Simulation summary

formula & space group & case & functional & result \\
\hline
GeS4Si & I-4 & superlattice with 1/1 periodicity & WC & electron band mass 0.77 m0 \\
GeSiY2 & C2/m & superlattice with 4/4 periodicity & r²SCAN & avg. distance from Si to its 2 NNs 2.507 angstrom; avg. distance from Ge to its 2 NNs 2.671 angstrom \\
InN2Sc & P-421m & superlattice with 2/2 periodicity & GGA-PBEsol & E_onset (α = 10 μm⁻¹) 2.796 eV; reflectance R at λ = 589 nm 23.94 %; n(589 nm) 2.907; extinction coefficient k at 589 nm 0.147; n(193 nm) 1.851; extinction coefficient k at 193 nm 2.233 \\
lead zirconate (PbZrO3) & Amm2 & - & LAK & electron band mass 0.36 m0 \\
LaAg2Pb2 & I4/mmm & - & PET-OMat-S (machine-learned potential) & cell volume per atom 27.2 Å³/atom \\
AuAlSn & P42/mmc & 1 + 1 superlattice & GGA-PBEsol & E_form -0.21 eV atom⁻¹ \\
ZrNbC & P3m1 & 1 + 1 superlattice & PET-OMat-S (machine-learned potential) & cell volume per atom 15.6 Å³/atom \\
magnesium metastannate (MgSnO3) & Cmcm & - & r²SCAN & 50th-percentile optical transition energy 9.893 eV \\